Simulation summary

Formula	Symmetry	System	Functional	Mean U_LR [eV]	Mean linear-response V (metal–ligand) [eV]	PBEsol+U+V d-orbital weight at the VBM [%]
Co2(PO4)F	I41/amd, #141	element: Co	PBEsol+U+V	7.81	1.07	11
VOF	Cm	element: V	PBEsol+U+V	6.21	1.25	50
manganese(IV) oxide (MnO2)	P2/m, #10	element: Mn	PBEsol+U+V	7.69	1.31	5
Mn3O4	R-3m	element: Mn	PBEsol+U+V	6.91	1.06	30
RbFeF3	P4/mmm, #123	element: Fe	PBEsol+U+V	6.82	1.32	79
double perovskite Ba2MnMoO6	-	element: Mn	PBEsol+U+V	6.98	1.20	29
BaReO3	Pm-3m, #221	element: Re	PBEsol+U+V	4.17	1.19	43
Co4Sb2O7	P3m1	element: Co	PBEsol+U+V	7.60	1.15	6
(H3O)CoBr3	R3c, #161	element: Co	PBEsol+U+V	6.25	0.26	2
BaCoF4	Cmc21, #36	element: Co	PBEsol+U+V	7.16	1.38	46
FeB2O4	C2, #5	element: Fe	PBEsol+U+V	6.82	0.54	36
Ni5F12	Cmmm	element: Ni	PBEsol+U+V	8.44	1.11	10
CaCu2F7	C2/c, #15	element: Cu	PBEsol+U+V	9.00	1.31	21
KNiFeF6	Pmmm, #47	element: Fe	PBEsol+U+V	5.54	1.36	11
rhombohedral iron trifluoride	-	element: Fe	PBEsol+U+V	5.93	1.35	15
MnCuP	P42/mmc, #131	element: Mn	PBEsol+U+V	5.55	0.42	54
BaMnFe4O8	P-31m	element: Fe	PBEsol+U+V	6.20	1.38	30
VMo3O6	R3, #146	element: Mo	PBEsol+U+V	4.55	0.95	64
Li2MnCl4	Fd-3m, #227	element: Mn	PBEsol+U+V	4.90	0.12	10
AgVF7	P21, #4	element: Ag	PBEsol+U+V	6.66	1.15	23
CrWCl6	P-62m	element: W	PBEsol+U+V	3.17	0.33	63
Li3Co2(PO4)(P2O7)	P1, #1	element: Co	PBEsol+U+V	7.92	1.20	5
Mg3Mn2VO6	C2, #5	element: V	PBEsol+U+V	6.11	0.82	34
iron(II) pyrophosphate (Fe2P2O7)	C2/m, #12	element: Fe	PBEsol+U+V	7.45	1.03	26